Formula  Symmetry  Functional  net spin moment [μB per atom]
Mo3O4(OH)2  P21/c  r²SCAN+U  0.00